Calculated properties

Crystal & Symmetry & Case & Theory & Workfunction [eV] & experimental value \\
\hline
ZrPt5Al & P4/mmm & (112) surface & DFT (r2SCAN) & 5.07 & - \\
(10$\bar{1}$)-oriented Cu1 H2 S4 surface & No. 12 & - & r²SCAN+rVV10 & 4.52 & - \\
(021)-oriented Be2 Ni1 Rh1 Ta2 surface & No. 63 & no spin & DFT (r2SCAN) & 4.15 & - \\
(111)-oriented Hf2 N1 Pd1 surface & No. 129 & - & DFT (r2SCAN) & 3.56 & - \\
(201)-oriented Ga1 Si5 W3 surface & No. 5 & - & DFT (r2SCAN) & 4.52 & - \\
(11$\bar{1}$)-oriented O9 Sc5 Sr2 surface & No. 12 & - & DFT (r2SCAN) & 2.97 & - \\
(103)-oriented Li5 Na1 Ni6 Sn6 surface & No. 11 & no spin & DFT (r2SCAN) & 3.56 & - \\
(001)-oriented Hf2 N4 Sc3 surface & No. 12 & - & DFT (r2SCAN) & 3.72 & - \\
(101)-oriented Pb2 Zr1 surface & No. 140 & - & DFT (r2SCAN) & 3.91 & - \\
(2$\bar{1}$$\bar{1}$1)-oriented Al1 Mo1 Si1 surface & No. 153 & - & DFT (r2SCAN) & 4.50 & - \\
(101)-oriented B1 C2 Ti2 V1 surface & No. 63 & - & DFT (r2SCAN) & 4.33 & - \\
(312)-oriented CuAl2-type diiron boride surface & - & - & DFT (r2SCAN) & 4.44 & Fe2B (I4/mcm): work function 3.3 eV \\